formula, space group, theory, result
hexagonal TmCuO2, P6_3/mmc, DFT-r2SCAN, ΔEf -2.68 eV atom⁻¹
rhombohedral Na2BaCe2As4(0001) surface, R-3m, r2SCAN+rVV10, VBM depth below vacuum 2.57 eV
BiZnO2Cl, P21/m, r2SCAN+rVV10, average volume per atom 17.7 Å^3/atom
tetragonal MgCdSiSe4, I-4, r2SCAN+rVV10, signed distance to the hull of all other phases (positive above) 44 meV/atom